compound, space group, case, functional, remark, result
Cu8Pt(BC4N4)7(CN)4, P-42m, -, r2SCAN meta-GGA, -, average volume per atom 15.8 Å³ per atom
LiNiNbO4, P4322, -, HSE06 hybrid DFT, the magnetic order is undecided, site magnetic moment (max.) 1.72 Bohr magnetons; magnetization 0.31 T
K5ScO4, Pmmn, -, HSE06 hybrid DFT, -, calculated smallest direct gap 3.68 eV
ludwigite-type Ni2CrO2(BO3), -, "V_O[0], O-rich regime", r2SCAN+U, -, ΔEf 5.12 eV
Cu4O(AsO4)2, P-1, (011) surface, r2SCAN meta-GGA, -, surface energy γ 0.44 J m-2
AlGeSe3, R-3, -, HSE06 hybrid DFT, -, calculated band gap Eg 2.15 eV
PbZr7O8Se8, R3, no spin, r2SCANh, -, calculated band gap Eg 0.83 eV
LiBC4N4, P-43m, -, r2SCAN+rVV10, -, average volume per atom 16.3 Å³ per atom
Sr2PbN2, P42/mbc, -, r2SCAN meta-GGA, -, calculated smallest direct gap 0.10 eV; calculated band gap with SOC 0.09 eV
HfCu, P4/nmm, spin polarisation off, r2SCAN+rVV10, -, K0 140 GPa
CaNb2O4, Pbcm, -, "the study of doping limits (r2SCAN, against HSE06's band edges)", -, "n-type doping limit (E_CBM − EF) 0.35 eV; Fermi-level limit for hole doping, measured upward from the top of the valence band -1.20 eV"
K2Ta5O9, P4/mmm, -, r2SCAN meta-GGA, -, E_form -2.64 eV atom⁻¹
La4ZnTe3, Pm-3m, -, r2SCAN+rVV10, -, D_calc 6.29 g/cm3; energy above the convex hull of competing phases 34 meV atom⁻¹; cohesive energy of the solid 4.69 eV atom⁻¹; electronic density of states at the Fermi level N(EF) 0.59 per eV per atom
(01-12)-oriented TlSnTe2 surface, P-3m1, -, r2SCAN+rVV10, -, surface energy γ 0.41 J m-2
Ta2V3Mn, R-3m, -, DFT (PBEsol), -, D_calc 11.15 g/cm3; energy above the convex hull of competing phases -55 meV atom⁻¹; electronic density of states at the Fermi level N(EF) 0.44 per eV per atom
(001)-oriented MgAlSi surface, Pnma, -, "BEEF-vdW, on RPBE's structures", -, BEEF-vdW hydrogen adsorption energy E_ads -0.17 eV; BEEF-vdW sulfur adsorption energy E_ads -2.42 eV; BEEF-vdW adsorption energy of H relative to that of S 2.25 eV
SbTe2F6, P-1, -, r2SCAN+rVV10, no self-trapped carrier was found, self-trapping energy EST of a hole 0.00 eV
ZrSnTe4, Cmc21, -, rev-vdW-DF2, -, net magnetization 0.00 μB per atom
TbMg4O(BO3)3, Cm, -, r2SCAN meta-GGA, 4f moments left out, net magnetization 0.00 μB per atom
HfNi15Ge4, P4/mmm, -, r2SCAN meta-GGA, the magnetic order is undecided, "site magnetic moment (max.) 0.06 Bohr magnetons; magnetization 0.02 T; absolute spin polarisation at the Fermi level 25 %; lowest energy among non-FM spin configurations, referenced to FM 0.0 meV per magnetic atom"
Na3Sr3Bi2P, P-62m, -, DD-r2SCANH with spin-orbit coupling, -, "bandgap difference (lowest direct − fundamental, DD-r2SCANH) 0.00 eV"
(221)-oriented Mn5Fe3 surface, Cmmm, -, r2SCAN meta-GGA, -, work function φ 4.65 eV
Ir3Si2, P-3m1, dilute Ti solute, r2SCAN meta-GGA, -, enthalpy of dissolution per Ti atom -1.73 eV; ΔH_sol(Ti) at saturation 0.96 eV; volume change per Ti solute atom 4.2 Å3
(13-1)-oriented AgAu5 surface, C2/m, -, r2SCAN meta-GGA, -, work function φ 5.04 eV